B3LYP run on VSrF6 in R-3m, ferromagnetic (10-11) planes stacked antiferromagnetically finished: largest spin moment on one atom = 0.944 μB
DFT-r2SCAN run on HCoOCl in P63mc, spins parallel finished: largest spin moment on one atom = 2.566 μB
DFT-PBEsol run on In3MnSr in Pm-3m, -1% [001] uniaxial strain finished: largest spin moment on one atom = 2.290 μB, energy relative to the unstrained cell = 1.327 meV/atom, uniaxial stress, positive in tension = -1.535 GPa
DFT-HSE06 run on Ca3NiO4 in R-3c finished: largest spin moment on one atom = 1.476 μB
DFT-PBEsol run on MnMg2N3 in P-1, -1% [001] uniaxial strain finished: largest spin moment on one atom = 0.938 μB, energy relative to the unstrained cell = 0.255 meV/atom, uniaxial stress, positive in tension = -0.863 GPa
mTASK run on MgMnSe2 in P-4m2, +2% biaxial strain in the (001) plane, other dimensions held (remark: doubtful: the cells may be in different spin or electronic states, so their differences needn't come from the stated change) finished: largest spin moment on one atom = 4.602 μB
DFT-HSE06 run on CrIBr2 in C2, spins ferromagnetic finished: largest spin moment on one atom = 3.094 μB
LDA (VWN)+U run on CrSCl in Pmmn finished: largest spin moment on one atom = 2.925 μB